{"compound": "ordered Mg0.5Zn0.5O", "space_group": "P3m1", "system": "biaxially strained by -2% in the (0001) plane", "method": "GGA-PBEsol", "volume [Å³ per atom]": 11.6}
{"compound": "BaPbZr2O6", "space_group": "Cm", "system": "-1.5% biaxial strain in the (100) plane", "method": "SevenNet-l3i5 (machine-learned potential)", "volume [Å³ per atom]": 15.1}
{"compound": "CaTiAsBr", "space_group": "Pmm2", "method": "r2SCAN meta-GGA", "remark": "doubtful: the run may have ended in a false, metastable or unconverged electronic or spin state", "net magnetic moment [μB per atom]": 0.09}
{"compound": "Th2Zn17", "space_group": "R-3m", "system": "using the Th2Co17 cell parameters", "method": "DFT-LDA", "density of states within about 0.4 eV of the Fermi level [states/eV per atom]": 0.185}
{"compound": "CuScTe2", "space_group": "R-3m", "method": "GGA-PBE", "bulk modulus [GPa]": 58}
{"compound": "KBiHf2O6", "space_group": "Amm2", "system": "biaxially strained by +1.5% in the (001) plane", "method": "GGA-PBE", "volume [Å³ per atom]": 14.7}
{"compound": "Ba3In2O6", "space_group": "I4/mmm", "system": "+1.2% [001] uniaxial strain", "method": "GGA-PBEsol", "calculated smallest direct gap [eV]": 1.549}
{"compound": "YScO3", "space_group": "P2/m", "system": "biaxially strained by -1% in the (001) plane", "method": "GGA-PBE", "longest distance from O to its first shell of neighbours [Å]": 2.868, "strain normal to the (001) plane [%]": 1.156}